An O atom (neighbours Ga at 1.85 Å (which has 4 O), Ga at 1.96 Å (4 O), Ga at 1.97 Å (4 O); 1.74 Å from the defect) at an O vacancy with one H 3.0 Å away (charge 0; as H on metal; the missing O was bonded to 3 Ga; the metals nearest to the vacant site are Ga at 1.6 Å, Ga at 1.8 Å, Ga at 2.2 Å, Ga at 3.5 Å and Ga at 3.5 Å) in amorphous InGaO_x (In/Ga = 1/5) was studied in r2SCAN (remark: not checked against measurements; a learned potential made the glass; this form is never the stable one in HSE06), where its ¹⁷O isotropic hyperfine coupling constant equals -105 MHz, its smallest-magnitude principal component of the oxygen-17 hyperfine interaction equals -94.0 MHz, its principal ¹⁷O hyperfine coupling constant of intermediate magnitude equals -94.0 MHz and its largest-magnitude principal value of the ¹⁷O hyperfine tensor equals -128 MHz.

Within HSE06 on r2SCAN geometries, an O atom (neighbours Zn at 2.09 Å (which has 4 O), In at 2.10 Å (3 O), In at 2.17 Å (6 O), In at 2.27 Å (6 O); 3.16 Å from the defect) at an O vacancy holding one H (charge 0; as H on metal; the missing O was bonded to 3 In; nearest metals In at 1.8 Å, In at 2.3 Å, In at 2.3 Å, Zn at 3.1 Å and In at 3.5 Å) in amorphous InZnO_x (In/Zn = 2/1) (remark: not checked against measurements; a learned potential made the glass; it may ionize in a larger cell; this form is never the stable one in HSE06) is found to have a ¹⁷O isotropic hyperfine coupling constant of -29.4 MHz, a smallest-magnitude principal component of the oxygen-17 hyperfine interaction of -21.0 MHz, a principal ¹⁷O hyperfine coupling constant of intermediate magnitude of -21.2 MHz and a largest-magnitude principal value of the ¹⁷O hyperfine tensor of -46.1 MHz.

Within LAK on r2SCAN geometries, an O atom (neighbours In at 2.05 Å (which has 5 O), In at 2.05 Å (4 O), In at 2.19 Å (6 O); 3.08 Å from the defect) at an O vacancy with one H 2.4 Å away (charge 0; as H on metal; the missing O was bonded to 2 In and 1 Zn; the metals nearest to the vacant site are In at 1.9 Å, In at 2.3 Å, Zn at 2.4 Å, In at 3.2 Å and Zn at 3.3 Å) in amorphous InGaZnO4 of low density (5.53 g/cm³) (remark: not checked against measurements; a learned potential made the glass; this form is never the stable one in HSE06) is found to have a ¹⁷O isotropic hyperfine coupling constant of -38.1 MHz, a smallest-magnitude principal component of the oxygen-17 hyperfine interaction of -22.7 MHz, a principal ¹⁷O hyperfine coupling constant of intermediate magnitude of -23.7 MHz and a largest-magnitude principal value of the ¹⁷O hyperfine tensor of -67.9 MHz.

An O atom (neighbours Ga at 1.82 Å (which has 4 O), In at 2.09 Å (6 O), In at 2.16 Å (4 O); 3.12 Å from the defect) at an O vacancy (charge +1; the missing O was bonded to 2 In and 1 Ga; nearest metals In at 2.0 Å, Ga at 2.0 Å, In at 2.0 Å, In at 3.5 Å and In at 3.9 Å) in amorphous InGaO_x (In/Ga = 2/1) was studied in r2SCAN (remark: not checked against measurements; a learned potential made the glass; the structure isn't a minimum in HSE06; it may ionize in a larger cell; this form is never the stable one in HSE06), where its ¹⁷O isotropic hyperfine coupling constant equals -68.9 MHz, its smallest-magnitude principal component of the oxygen-17 hyperfine interaction equals -60.8 MHz, its principal ¹⁷O hyperfine coupling constant of intermediate magnitude equals -61.0 MHz and its largest-magnitude principal value of the ¹⁷O hyperfine tensor equals -84.8 MHz.

Within r2SCAN, an O atom (neighbours Ga at 1.82 Å (which has 3 O), Zn at 1.97 Å (5 O), Zn at 2.04 Å (4 O); 2.98 Å from the defect) at an O vacancy holding one H (charge 0; as H on metal; the missing O was bonded to 1 Ga and 2 Zn; nearest metals Zn at 1.2 Å, Ga at 1.7 Å, Zn at 2.5 Å, Zn at 3.3 Å and Ga at 3.4 Å) in amorphous GaZnO_x (Ga/Zn = 1/2) (remark: not checked against measurements; a learned potential made the glass; it may ionize in a larger cell; this form is never the stable one in HSE06) is found to have a ¹⁷O isotropic hyperfine coupling constant of -54.2 MHz, a smallest-magnitude principal component of the oxygen-17 hyperfine interaction of -42.4 MHz, a principal ¹⁷O hyperfine coupling constant of intermediate magnitude of -42.7 MHz and a largest-magnitude principal value of the ¹⁷O hyperfine tensor of -77.6 MHz.

An O atom (neighbours Ga at 1.86 Å (which has 3 O), Ga at 1.88 Å (5 O), Ga at 1.96 Å (5 O); 3.44 Å from the defect) at an O vacancy holding one H (charge 0; as H on metal; the missing O was bonded to 3 Ga and 1 Zn; nearest metals Ga at 1.6 Å, Ga at 1.9 Å, Ga at 2.0 Å, Zn at 2.6 Å and Ga at 3.5 Å) in amorphous GaZnO_x (Ga/Zn = 5/1) was studied in r2SCAN (remark: not checked against measurements; a learned potential made the glass; this form is never the stable one in HSE06), where its ¹⁷O isotropic hyperfine coupling constant equals -69.2 MHz, its smallest-magnitude principal component of the oxygen-17 hyperfine interaction equals -59.7 MHz, its principal ¹⁷O hyperfine coupling constant of intermediate magnitude equals -60.0 MHz and its largest-magnitude principal value of the ¹⁷O hyperfine tensor equals -88.1 MHz.